{"compound": "PSeCl", "space_group": "P3m1", "system": "constrained to the AsSeCl lattice", "method": "rVV10", "wavenumber of the lowest-lying optical phonon at the Brillouin zone centre (negative if imaginary) [1/cm]": 51.46}